DFT results

| compound | space group | system | method | mean nearest-neighbor separation [angstrom] | distance between the top and bottom atomic planes of the slab [angstrom] | shortest nearest-neighbor distance [angstrom] |
|---|---|---|---|---|---|---|
| SrMgSe2 (1 1 0) | #123 | 14.8 Å film | r2SCAN | 2.831 | 12.24 | 2.619 |
| InGa2AlP4 | Cm | (010) surface, 5.9 Å film | PBE | 2.382 | 4.577 | 2.332 |
| wurtzite indium antimonide (11-20) | #186 | 9.4 Å film | PBE | 2.847 | 7.558 | 2.832 |
| AgCuO2 (0 1 0) | #12 | 4.2 Å film | PBE | 1.924 | 2.660 | 1.865 |